Simulation summary

## tetragonal Sc4TiN5 (space group I4/mmm)
a learned potential, harmonic, on a structure that the potential relaxed and DFT didn't results
wavenumber of the lowest-lying q = 0 optical phonon computed with an ML potential (negative for an unstable mode): 171 1/cm
MLIP highest zone-center phonon frequency without the non-analytical correction: 646 1/cm
lowest cell-doubling zone-boundary phonon frequency (MLIP, imaginary modes shown as negative): 93 1/cm
most negative phonon frequency (MLIP, 0 if no imaginary modes): 0 1/cm
highest phonon wavenumber calculated with a machine-learning force field: 679 1/cm
⟨ωph⟩ (ML potential): 399 1/cm

## orthorhombic InAl4Sb5 (space group Imm2)
r2SCAN+rVV10 results
modulus of rigidity (G): 30 GPa
tensile modulus: 76 GPa